First-principles data

1. p-OSG (SiCOH) with 2 CH3 per 3 Si (cell composition Si27C18O45H54), reaction Si-O + NH3 → Si-NH2 + H-O of one molecule with one Si-O bond, in the pre-reaction complex at one 1.64 Å bond selected for its low-energy transition state, attacked Si coordinated to 3 O and 1 C, leaving O to 2 Si at 131° to that bond: r2SCAN+rVV10 (remark: the glass is a bond-switching model) Bader atomic charge Q of the attacked silicon centre 3.16 e, partial charge (Bader) on the leaving O -1.64 e, partial charge (Bader) on the molecule's N -1.23 e, Bader effective charge of the H atom that undergoes transfer 0.40 e
2. hydrogenated amorphous silicon carbon nitride (SiCN:H) with 39 at.% H (model composition Si36N22C28H54), reaction Si-C + H2S → Si-SH + H-C of one molecule with one Si-C bond, pre-reaction complex at one 1.92 Å Si–C bond chosen for a low-energy transition state, attacked Si bonded to 2 N and 2 C, leaving C bonded to 1 H and 3 Si at 93°, 102° and 146° to that bond: r2SCAN+rVV10 (remark: the glass is a bond-switching model) Bader atomic charge Q of the attacked silicon centre 2.87 e, partial charge (Bader) on the leaving C -2.12 e, partial charge (Bader) on the molecule's S 0.05 e, Bader effective charge of the H atom that undergoes transfer -0.03 e
3. hydrogenated amorphous silicon carbide (SiC:H) with 42% H (modelled as Si40C44H60), reaction Si-CH3 + HCl → Si-Cl + CH4 of one molecule with one Si-CH3 bond, at one 1.88 Å bond picked for a low transition state and as typical, with the attacked Si bonded to 4 C, and the leaving C to 3 H and 1 Si at angles of 106°, 108° and 120° to the bond, in the product: r2SCAN+rVV10 (remark: the glass is a bond-switching model) Bader atomic charge Q of the attacked silicon centre 2.80 e, partial charge (Bader) on the molecule's Cl -0.77 e
4. amorphous SiBCN with 8 at.% H (Si28B24N54C8H10 model), reaction Si-N + NH3 → Si-NH2 + H-N of one molecule with one Si-N bond, at one 1.84 Å bond picked for a low transition state and for a low product, with the attacked Si bonded to 4 N, and the leaving N to 3 Si at angles of 108° and 129° to the bond, at the transition state: r2SCAN+rVV10 (remark: the glass is a bond-switching model) Bader atomic charge Q of the attacked silicon centre 3.06 e, partial charge (Bader) on the leaving N -2.21 e, partial charge (Bader) on the molecule's N -1.46 e, Bader effective charge of the H atom that undergoes transfer 0.52 e
5. organosilicate glass (SiCOH) with CH2 as a quarter of its bridges (modelled as Si32C16O48H32), reaction Si-O + HCl → Si-Cl + H-O of one molecule with one Si-O bond, at one 1.62 Å bond picked as typical, with the attacked Si bonded to 4 O, and the leaving O to 2 Si at an angle of 144° to the bond, with the molecule beside it, before it reacts: r2SCAN+rVV10 (remark: the glass is a bond-switching model) Bader atomic charge Q of the attacked silicon centre 3.27 e, partial charge (Bader) on the leaving O -1.64 e, partial charge (Bader) on the molecule's Cl -0.36 e, Bader effective charge of the H atom that undergoes transfer 0.36 e